formula & space group & system & theory & remark & substitution energy E_sub [eV] \\
\hline
HfTiCO & R3m & Zr substituting for Ti, 1 in 7 & r2SCAN+rVV10 & doubtful: it includes the strain energy of another functional's geometry & 0.0 \\
Ga4P3As & R-3m & Se substituting for As, 1 in 4 & r2SCAN & doubtful: it includes the strain energy of another functional's geometry & 0.6 \\
Hf1 N2 O1 Si1 & P21, No. 4 & In on the Si site (In(Si)), substitution level 1/6 & r2SCAN+D3(BJ) & doubtful: it includes the strain energy of another functional's geometry & 5.8 \\
NaFeO2 & C2/m & Ni substituting for Fe, 1 in 8 & r2SCAN & doubtful: it includes the strain energy of another functional's geometry & 1.8 \\
Re1 Si1 Ti1 & P31m, No. 157 & Mo on the Re site (Mo(Re)), substitution level 1/9 & r2SCAN & - & 0.6 \\
C2 Hf5 N3 & C2/m, No. 12 & P on the N site (P(N)) (site 2 of 2), substitution level 1/9 & PBE & doubtful & 2.5 \\
PdPtTe2 & R3m & Bi substituting for Te (next to 3 Pd), 1 in 14 & SevenNet-0 (machine-learned potential) & doubtful: it includes the strain energy of another functional's geometry & 0.2 \\
H3 Li2 Rb1 & P-3m1, No. 164 & Mg on the Li site (Mg(Li)), substitution level 1/8 & SCAN & doubtful: it includes the strain energy of another functional's geometry & 1.1 \\